## cubic Mo (molybdenum) [Im-3m], I–vacancy complex, I coordinated by 14 Mo
DFT (r2SCAN) results
remark: not checked against measurements; the small cell strains the interstitial, raising its energy
binding energy E_b between the vacancy and the I interstitial (zero-point vibrations omitted, positive if binding is favourable): 10.53 eV
E_b of interstitial I to the vacancy (with ZPE, E_b > 0 for attraction): 10.54 eV